Crystal	Symmetry	Method	Density ρ [g/cm3]	Mean nearest-neighbour distance [Å]	a-axis length [Å]	Length of lattice vector c [Å]	Average Pt-site bond length (8 nearest neighbors) [Å]
Mo₂CoPtSi₂	R-3m	GGA-PBEsol	8.850	2.412	4.169	18.78	2.514